Computed values

## Ag3 Ba2 In9 Sr1 (space group Fmm2, no. 42)
PBEsol results
volume: 27 Å³ per atom

## Br1 I3 Pb2 (space group P-3m1, no. 164)
r2SCAN-L results
electron effective mass: 0.60 m0